Computed values

| formula | symmetry | method | result |
|---|---|---|---|
| HN3Si2 | Cmc21, orthorhombic | r2SCAN | dNN(N–H) 1.02 Å; dNN(Si–N) 1.72 Å |
| Be2La2O5 | C2/c, monoclinic | r2SCAN | electron m* at 14° relative to [101] 1.4 m0; electron m* at 15° relative to [10−1] 2.5 m0; electron mass parallel to the b-axis 4.8 m0 |
| BaCuSiTe3 | Pc, monoclinic | r²SCAN+rVV10 | pressure coefficient of the band gap dE_g/dP -91.2 meV/GPa; calculated band gap volume deformation potential 2.49 eV; calculated direct band gap deformation potential ∂Eg,dir/∂ln V 1.57 eV; bulk modulus 27.3 GPa |
| TiIr5Ga4 | P4/mmm | r2SCAN | Vzz at the Ti nucleus 1.94 ×10²¹ V/m²; Ti-site field-gradient asymmetry parameter 0.00; magnitude of CQ(Ti) 11.6 MHz; highest-frequency Ti NQR line 2.48 MHz |